DFT results

| formula | case | method | remark | result |
|---|---|---|---|---|
| (101) face of α-cristobalite (SiO2) bearing 4.9 single silanol groups per square nanometre | ordered monolayer of the aminosilane C16H34F3NSi (O-H* + R-SiMe2(NMe2) → O-SiMe2R* + HNMe2, R = 12,12,12-trifluorododecyl), 2.45 molecules per nm², 2 per cell | rev-vdW-DF2 | - | total number of gauche linkages in the tails 0 per cell; average number of bonds between adsorbate and surface, N_b 1 per molecule; average adsorbate–substrate bond length d(Si–O) 1.69 Å |
| p(2×1)-O/Mo(110) (0.5 ML, threefold hollow) | O atom (in O4Ru; bonded to Ru, and to 2 Mo of the surface) of reacted RuO4 (split into O3Ru (on Mo) and O (on Mo)), coverage 0.89 per nm² | r2SCAN+rVV10 | other products may be lower | O-Ru bond distance 1.95 Å; shortest adsorbate–surface O–Mo distance 2.02 Å; maximum bond length r_max(O–Mo_surf) 2.08 Å; height h above the top non-H atom of the adsorbate-free slab 0.5 Å |
| the reaction Ru(Cp)* → Ru(cyclo[CCHCHCHCH])* + H* on Ru(10-15) | - | harmonic transition-state theory on optB88-vdW//rev-vdW-DF2 | the same calculation in rev-vdW-DF2 missed its lab check on barriers; the barrier may be far too high, as the path may not begin at the reactant's lowest pose | lg(k_fwd/s⁻¹) at 200 °C 3.1; lg(k_fwd/s⁻¹) at 300 °C 4.9; lg(k_fwd/s⁻¹) at 400 °C 6.2; log10 of the reverse rate constant in s⁻¹ at 300 °C, per site at unit coverages 4.6 |
| Si3H8* → SiH3SiHSiH3* + H* on the Si-terminated (10-11) surface of hexagonal MoSi2 | - | r2SCAN+rVV10//rev-vdW-DF2 | not checked against measurements | reaction energy with each species adsorbed separately -1.40 eV |